{"compound": "monoclinic Sn₇Ge₅Pb₂", "space_group": "#8", "method": "AM05", "remark": "doubtful: it includes the strain energy of another functional's geometry", "formation energy per atom [eV atom⁻¹]": 0.10}
{"compound": "orthorhombic In₂Sr₂Se₅", "space_group": "#46", "method": "AM05", "remark": "doubtful: it includes the strain energy of another functional's geometry", "formation energy per atom [eV atom⁻¹]": -1.22}
{"compound": "tetragonal Co₃RhTi₄", "space_group": "#123", "method": "MACE-MPA-0 (machine-learned potential)", "formation energy per atom [eV atom⁻¹]": -0.48}
{"compound": "MoFeIr2", "space_group": "Pmmm", "method": "SevenNet-0 (machine-learned potential)", "remark": "not the ground state", "formation energy per atom [eV atom⁻¹]": -0.26}
{"compound": "monoclinic Sc₃Te₂S₂", "space_group": "#12", "method": "MACE-MPA-0 (machine-learned potential)", "formation energy per atom [eV atom⁻¹]": -1.61}
{"compound": "orthorhombic HgSr₂AsSb", "space_group": "#36", "method": "PET-OMAD-S (machine-learned potential)", "formation energy per atom [eV atom⁻¹]": -0.88}
{"compound": "CaPdGa", "space_group": "P21/c", "method": "r²SCAN+SOC", "remark": "doubtful: it includes the strain energy of another functional's geometry", "formation energy per atom [eV atom⁻¹]": -0.77}
{"compound": "V2FePt5", "space_group": "P-4m2", "method": "MACE-MPA-0 (machine-learned potential)", "formation energy per atom [eV atom⁻¹]": -0.44}
{"compound": "alpha′-FeCo", "method": "SevenNet-l3i5 (machine-learned potential)", "formation energy per atom [eV atom⁻¹]": -0.04}
{"compound": "LaTiP2", "space_group": "R-3m", "method": "r²SCAN-L", "formation energy per atom [eV atom⁻¹]": -1.37}
{"compound": "InAl2Ga2Sb5", "space_group": "Cc", "method": "PBEsol", "formation energy per atom [eV atom⁻¹]": -0.10}
{"compound": "tetragonal CdBaAsF", "space_group": "#129", "method": "PBEsol+D3(BJ)", "formation energy per atom [eV atom⁻¹]": -1.90}
{"compound": "monoclinic MgAu₂SiS₃Se", "space_group": "#8", "method": "r2SCAN", "formation energy per atom [eV atom⁻¹]": -0.57}
{"compound": "tetragonal Ru₄NbTa₃", "space_group": "#139", "method": "vdW-DF3-opt2", "remark": "doubtful: it includes the strain energy of another functional's geometry", "formation energy per atom [eV atom⁻¹]": -0.29}
{"compound": "monoclinic GaB₅N₃Sb₃", "space_group": "#8", "method": "HSE06", "remark": "doubtful: it includes the strain energy of another functional's geometry", "formation energy per atom [eV atom⁻¹]": 0.00}
{"compound": "rhombohedral Ge₃PO₄F₃", "space_group": "#146", "method": "SevenNet-0 (machine-learned potential)", "remark": "doubtful: it includes the strain energy of another functional's geometry", "formation energy per atom [eV atom⁻¹]": -1.89}